crystal & symmetry & system & functional & remark & lattice contribution to the thermal conductivity at 200 K [W/m-K] & lattice contribution to the thermal conductivity at 400 K [W/m-K] & lattice contribution to the thermal conductivity at 600 K [W/m-K] \\
\hline
carbon & Fd$\bar{3}$m & fluorine at an interstitial site ($\mathrm{F_{i}}$), net charge +1 per defect, number density 1 x 10^20/cm^3, scattering by free charge carriers excluded & HSE06 (partly with r2SCAN force constants) + T-matrix and Boltzmann transport & the same calculation in r2SCAN missed its lab check on dopants that give free carriers; from a small supercell, whose images affect the defect strongly; rough, as an atom is too loosely held to be harmonic & 2030 & 791 & 603 \\